First-principles data

According to transition-state theory on HSE06-D3(BJ)//r2SCAN+rVV10, the etch step (*O)2Si(OH)2 + H2O(g) + NH3(g) → (*O)Si(OH)3 + *OH + NH3(g) (H2O breaking the Si-O back bond, with NH3 as the proton's relay) on α-quartz SiO2(0001) with 9.7 geminal silanols per nm² (1.44 nm² cell) (remark: r2SCAN+rVV10 missed its lab check on barriers; the products lie above the transition state) has a common logarithm of the rate coefficient in s⁻¹ for crossing the barrier from the adsorbed state at 25 °C of -12.9, a common logarithm of the rate coefficient in s⁻¹ for crossing the barrier from the adsorbed state at 250 °C of -2.5 and a common logarithm of the rate coefficient in s⁻¹ for crossing the barrier from the adsorbed state at 600 °C of 3.0. According to transition-state theory on RPBE//r2SCAN+rVV10, the reaction AsH2* + H* → AsH* + H2(g) (elimination from an adsorbed fragment; the group's H leaves with the other site's H) at two bonded surface atoms (Si-AsH2 and Si-H) on Si(110) with all other surface sites terminated by H (lateral cell size 1.25 nm²) (remark: not checked against measurements; a spin crossing wasn't calculated) has a base-10 logarithm of the rate constant in s⁻¹ for crossing the activation barrier at 400 °C of -0.2, a base-10 logarithm of the rate constant in s⁻¹ for crossing the activation barrier at 600 °C of 3.1, a base-10 logarithm of the rate constant in s⁻¹ for crossing the activation barrier at 800 °C of 5.2 and a base-10 logarithm of the rate constant in s⁻¹ for crossing the activation barrier at 1000 °C of 6.6. At the transition-state theory on r2SCAN+rVV10 level, the reaction Si2Cl6(g) + H* → SiCl3* + SiHCl3(g) (exchange with a surface group; the two bonds swap partners) at a surface Ge atom next to Si on hydrogen-covered Si(001) with a (2×1) reconstruction (lateral cell size 2.36 nm²) (remark: not checked against measurements; a lower path may exist) shows a common logarithm of the rate coefficient in s⁻¹ for reaction from the adsorbed state at T = 800 °C of 2.5 and a common logarithm of the rate coefficient in s⁻¹ for reaction from the adsorbed state at T = 1000 °C of 4.2.